Within r2SCAN meta-GGA, Ca2Au4GaAl3 (P-4m2) is found to have a plasma frequency of 5.29 eV, a rms Fermi velocity of 7.57 ×10⁵ m/s, a resistivity times mean free path of 13.7 ×10⁻¹⁶ Ω m², a lowest plasma frequency of 2.97 eV, a highest plasma frequency of 6.13 eV and a resistivity times mean free path along best axis of 10.3 ×10⁻¹⁶ Ω m². Within r²SCAN+rVV10, Ba4GeSb4 (P42/nmc) is found to have an energy of formation of -1.1 eV/atom. Within r2SCAN meta-GGA, Yb6NpO12 (R-3) is found to have an energy above hull of 0.0 meV/atom, a cohesive energy of 6.12 eV/atom, a density of 9.61 g/cm³ and a formation energy with spin-orbit coupling of -3.505 eV/atom. potassium silicide (KSi) (P-43n) was studied in HSE06 hybrid DFT, where its calculated band gap equals 1.8 eV. Within r²SCAN shifted to the HSE06 gap, Li6Ho(BO3)3 (P21/c) is found to have a refractive index at 589 nm (at 24° from c) of 1.59, a refractive index at 589 nm (along b) of 1.65 and a refractive index at 589 nm (at 39° from a) of 1.65. PtAu2F6 (P21/c) was studied in r²SCAN+rVV10 shifted to the HSE06 gap, where its refractive index at long wavelengths equals 2.23, its electronic permittivity equals 4.97, its refractive index at 589 nm equals 2.87, its birefringence at long wavelengths equals 0.514, its birefringence at 589 nm equals 1.240 and its onset of direct absorption at 1 per μm equals 2.13 eV. Within r2SCAN meta-GGA, Fe13Si2 (P-1) is found to have an elastic constant (C44) of 71.8 GPa, an elastic constant (C55) of 85.1 GPa, an elastic constant (C66) of 95.4 GPa, an elastic constant (C14) of -0.7 GPa, an elastic constant (C15) of -49.5 GPa and an elastic constant (C16) of 15.9 GPa. Sr3ScRu2O9 (P-3m1) was studied in r2SCAN meta-GGA, where its largest spin moment within a sphere equals 1.29 μB.